DFT results

We ran PBEsol on Y2AsSb [P3m1] (at 3 GPa) and found that its density of states N(E) averaged over approximately EF ± 0.2 eV is 0.188 states/eV per atom.

When Al3Ba2In5 [#115] (+1.5% (001) biaxial strain) is calculated with LDA (remark: doubtful), the density of states N(E) averaged over approximately EF ± 0.2 eV is 0.361 states/eV per atom.

We ran HLE17 on Bi2Pb7 [#162] and found that its density of states N(E) averaged over approximately EF ± 0.2 eV is 0.622 states/eV per atom.

When Ba2IrSe6Zn [#225] is calculated with PBEsol, the density of states N(E) averaged over approximately EF ± 0.2 eV is 1.417 states/eV per atom, the elastic constant C11 is 91.88 GPa, the elastic constant C12 is 48.75 GPa and the elastic constant C44 is -9.52 GPa.

We ran r2SCAN on SrLi4Ge3 [P4/mmm] and found that its density of states N(E) averaged over approximately EF ± 0.2 eV is 0.439 states/eV per atom.

When Pb2CSn [Ama2] is calculated with PBEsol, the density of states N(E) averaged over approximately EF ± 0.2 eV is 0.344 states/eV per atom.

When MoSi2-type AlCr2 ([001] axis strained uniaxially by +1%) is calculated with LDA, the density of states N(E) averaged over approximately EF ± 0.2 eV is 0.834 states/eV per atom, the mean Fermi velocity ⟨vF⟩ is 2.828 10⁵ m/s, the energy difference ΔE with respect to the unstrained lattice is 0.929 meV per atom and the σ (uniaxial, tension positive) is 2.488 GPa.

When FeAu5Ag2 [I4/mmm] is calculated with WC, the density of states N(E) averaged over approximately EF ± 0.2 eV is 0.671 states/eV per atom, the near-EF spin polarization is -58.84 % and the largest local magnetic moment (spin contribution) is 3.134 μB.